{"compound": "orthorhombic BaLa3Ga4", "space_group": "Pmmn, no. 59", "method": "DFT-r2SCAN", "magnetic moment [μB/atom]": 0.09}